DFT results

* T2-MgAl₂C₂ (P-3m1), temp. 600 K: r2SCAN lattice thermal conductivity 9.4 W/(m K), isotopically pure lattice thermal conductivity 9.5 W/(m K), lattice thermal conductivity in 100 nm grains 7.5 W/(m K), lattice thermal diffusivity 2.9 mm²/s, isochoric heat capacity 3.28 MJ/(m³ K), heat capacity weighted anharmonic linewidth percent of frequency 3.2
* strontium titanium iridium oxide Sr₂TiIrO₆ (C2/m), temp. 600 K: r2SCAN (remark: metallic, and in good metals electrons carry most of the heat; the lattice part leaves out scattering by electrons, so may be too high) lattice thermal conductivity 2.3 W/(m K), isotopically pure lattice thermal conductivity 2.3 W/(m K), lattice thermal conductivity in 100 nm grains 2.2 W/(m K), lattice thermal diffusivity 0.72 mm²/s, isochoric heat capacity 3.23 MJ/(m³ K), heat capacity weighted anharmonic linewidth percent of frequency 6.8
* Zn₂SnSiAs₄ (I-4), temp. 300 K: r2SCAN lattice thermal conductivity (a) 15 W/(m K), lattice thermal conductivity (b) 15 W/(m K), lattice thermal conductivity (c) 15 W/(m K)
* scheelite ThGeO₄, temp. 300 K: r2SCAN lattice thermal conductivity 8.7 W/(m K), isotopically pure lattice thermal conductivity 8.7 W/(m K), lattice thermal conductivity in 100 nm grains 5.1 W/(m K), lattice thermal diffusivity 3.5 mm²/s, isochoric heat capacity 2.47 MJ/(m³ K), heat capacity weighted anharmonic linewidth percent of frequency 1.2
* Cu2AlBSe4 (I-4), at 600 K: r2SCAN lattice thermal conductivity (a) 2.3 W/(m K), lattice thermal conductivity (b) 2.3 W/(m K), lattice thermal conductivity (c) 2.5 W/(m K)
* Na₄Ga₃Ge₃O₁₂I (P-43n), temp. 600 K: r2SCAN lattice thermal conductivity 1.4 W/(m K), isotopically pure lattice thermal conductivity 1.4 W/(m K), lattice thermal conductivity in 100 nm grains 1.1 W/(m K), lattice thermal diffusivity 0.61 mm²/s, isochoric heat capacity 2.21 MJ/(m³ K), heat capacity weighted anharmonic linewidth percent of frequency 6.4
* hexagonal WSi₂ (P6₂22), temp. 600 K: r2SCAN lattice thermal conductivity 6.9 W/(m K), isotopically pure lattice thermal conductivity 7.0 W/(m K), lattice thermal conductivity in 100 nm grains 5.0 W/(m K), lattice thermal diffusivity 2.3 mm²/s, isochoric heat capacity 2.98 MJ/(m³ K), heat capacity weighted anharmonic linewidth percent of frequency 1.6
* rubidium radium nickel fluoride RbRa₂Ni₂F₉ (R3m), temp. 300 K: r2SCAN+U lattice thermal conductivity 1.3 W/(m K), isotopically pure lattice thermal conductivity 1.3 W/(m K), lattice thermal conductivity in 100 nm grains 1.1 W/(m K), lattice thermal diffusivity 0.54 mm²/s, isochoric heat capacity 2.46 MJ/(m³ K), heat capacity weighted anharmonic linewidth percent of frequency 4.3
* calcium aluminum phosphide Ca₃Al₂P₄ (C2/c), temp. 300 K: r2SCAN lattice thermal conductivity (a) 2.8 W/(m K), lattice thermal conductivity (b) 2.8 W/(m K), lattice thermal conductivity (c) 2.3 W/(m K)
* KGdP₄O₁₂ (C2/c), temp. 300 K: r2SCAN lattice thermal conductivity 1.2 W/(m K), isotopically pure lattice thermal conductivity 1.2 W/(m K), lattice thermal conductivity in 100 nm grains 1.1 W/(m K), lattice thermal diffusivity 0.60 mm²/s, isochoric heat capacity 2.02 MJ/(m³ K), heat capacity weighted anharmonic linewidth percent of frequency 4.3
* LaSbO4 (C2/c), at 600 K: r2SCAN lattice thermal conductivity 3.6 W/(m K), isotopically pure lattice thermal conductivity 3.6 W/(m K), lattice thermal conductivity in 100 nm grains 2.9 W/(m K), lattice thermal diffusivity 1.3 mm²/s, isochoric heat capacity 2.76 MJ/(m³ K), heat capacity weighted anharmonic linewidth percent of frequency 3.7
* nickel iron tantalum oxide NiFeTa₄O₁₂ (Cmmm), temp. 300 K: r2SCAN+U lattice thermal conductivity (a) 6.2 W/(m K), lattice thermal conductivity (b) 6.5 W/(m K), lattice thermal conductivity (c) 5.7 W/(m K)
* strontium copper oxide Sr₃Cu₂O₅ (Immm), temp. 600 K: r2SCAN lattice thermal conductivity 3.6 W/(m K), isotopically pure lattice thermal conductivity 3.6 W/(m K), lattice thermal conductivity in 100 nm grains 2.8 W/(m K), lattice thermal diffusivity 1.3 mm²/s, isochoric heat capacity 2.85 MJ/(m³ K), heat capacity weighted anharmonic linewidth percent of frequency 5.4
* scandium iron silicide ScFe₂Si₂ (Pbcm), temp. 300 K: r2SCAN lattice thermal conductivity 16 W/(m K), isotopically pure lattice thermal conductivity 16 W/(m K), lattice thermal conductivity in 100 nm grains 10 W/(m K), lattice thermal diffusivity 5.8 mm²/s, isochoric heat capacity 2.71 MJ/(m³ K), heat capacity weighted anharmonic linewidth percent of frequency 0.52
* Ga5P3Se3 (Pmm2), at 300 K: r2SCAN lattice thermal conductivity (a) 18 W/(m K), lattice thermal conductivity (b) 8.3 W/(m K), lattice thermal conductivity (c) 10 W/(m K)
* AgWSbO6 (P-31c), at 600 K: r2SCAN lattice thermal conductivity (a) 1.6 W/(m K), lattice thermal conductivity (b) 1.6 W/(m K), lattice thermal conductivity (c) 0.57 W/(m K)